When YScTa$_{2}$N$_{4}$O$_{2}$ (Cm) is calculated with DFT-r2SCAN (remark: doubtful: it includes the strain energy of another functional's geometry), the excess enthalpy over a mechanical mixture of Ima2 YTaN$_{2}$O and Ima2 ScTaN$_{2}$O is 4.088 meV/atom.